crystal & case & method & remark & result \\
\hline
Se-for-N substitution at a threefold N bonded to three Al, close to the Al$_{2}$O$_{3}$-on-Al$_{0.25}$Ga$_{0.75}$N(0001) interface & 1.3 Å into the Al0.25Ga0.75N from interface 2, the N face, (000-1), of Al0.25Ga0.75N against Al2O3 & DFT (r2SCAN) & one site in one model; not checked against measurements & passivation reaction energy (negative if exothermic) exchanging atoms with trigonal Se and N2 molecules (Fermi level at mid-gap of Al0.25Ga0.75N) 0.06 eV \\
product complex of the gas-phase ligand exchange Al(CH3CH(CH3)O)(CH3)2 + Ga(CH3)3 → Al(CH3)3 + Ga(CH3CH(CH3)O)(CH3)2 & singlet & ωB97M-V//ωB97X-D3(BJ) & not checked against measurements & 298 K enthalpy referenced to the isolated reactants -109.5 kJ mol⁻¹ \\